Simulation summary

PET-OMat-S (machine-learned potential) run on Ni₃N₂ in R3̄c finished: volume = 9.4 Å3/atom
r²SCAN+rVV10 run on Bi4SSeTe4 in R3m finished: lattice constant a = 4.289 Å, unit-cell edge length c = 60.97 Å, ρ_calc = 7.473 g/cm^3, mean distance to the closest neighbouring atom = 3.026 Å, shortest S–neighbor distance in the first coordination shell = 3.013 Å, maximum first-shell bond length around sulfur = 3.023 Å
rMS-RPBEl run on RhAgPtNiAl₄ in Pmmm (remark: doubtful: it includes the strain energy of another functional's geometry) finished: ΔHf = -0.72 eV/atom
SCAN+rVV10 run on MgPtGa in P-62m finished: DOS near EF (about ±0.2 eV) = 0.352 states/eV per atom, E − E(I4mm) = -128.2 meV atom⁻¹
RPA@r²SCAN run on TaNb₂N₃ in R32 finished: ΔHf = -1.24 eV/atom
MACE-MPA-0 (machine-learned potential) run on Y4Hf3Zr3O18 in Cm (remark: without LO-TO splitting) finished: highest optical phonon frequency at Γ = 833 1/cm
MACE-MPA-0 (machine-learned potential) run on Fe₂CoNi in P6̄m2 finished: ΔHf = 0.05 eV/atom
PBEsol run on Cs₂InI₅ in P4/mmm finished: effective mass of electrons = 0.34 m₀